Computed values

1. CoIrV (P63/mmc): RPA@r²SCAN energy of formation -0.36 eV per atom